1. wurtzite AlN, chromium atom occupying an aluminum lattice site (CrAl), defect charge +1, spin magnetic moment 2 μB: HSE06 (partly with r2SCAN force constants) + T-matrix (remark: not checked against measurements; the defect's scattering is probably a little low; a weak resonance can come from the cell's size; leaves out scattering by the defect's spin or reorientation) frequency of resonant phonon scattering 5.8 THz